At the GGA-PBE level, In2GaAlO6 [Cm] (+3% biaxial strain in the (001) plane) shows an atomic volume of 12.7 A^3/atom.